Simulation summary

* Ag3AuS2 (Ibam): PET-OMAD-S (machine-learned potential) (remark: doubtful: it relaxed to a cell whose proportions differ from the given one's by over 8%) VRH shear modulus G 5.40 GPa, aggregate Young's modulus Y (VRH) 15.67 GPa, Poisson's ratio from the Hill-averaged bulk and shear moduli 0.451, speed of sound (longitudinal, polycrystalline) 2.637 km s⁻¹, isotropic aggregate V_S 0.786 km s⁻¹, elastic Debye temperature θ_D 100.8 K